PBEsol gives the band of the antisymmetric B-H stretch of BH2 bonded to two Ge (one mode per cell) at the reacting site after the step B2H6(g) → BH3* + BH3(g) (at the two atoms of one dimer (bare Ge and bare Ge)) on otherwise H-covered Si(001)-2×1, with its top layer of Ge (2.4 nm² per periodic cell) (remark: the product may have lower forms) a harmonic wavenumber of 2568 cm-1. r²SCAN+rVV10 predicts that the band of the skeletal bend at CH bonded to two C and Hf (mixed with the skeletal bend at Hf bonded to five C, two N and O; bend of CH bonded to two C and Hf; the higher in wavenumber of 2 such; 2 modes per cell) at the reacting site before the step O-H* + O-Hf(C5H5)(NMe2)2* → (O)2Hf(C5H5)(NMe2)* + HNMe2 (earlier: HfCp(NMe2)3 binds at O-H and loses NMe2 as HNMe2) on amorphous SiO₂ with 4.1 OH/nm² (1.5 nm² per periodic cell) (remark: such values missed their lab check in r2SCAN+rVV10; one small patch, and a learned potential made the glass) has a harmonic wavenumber (intensity-weighted mean) of 862 cm-1.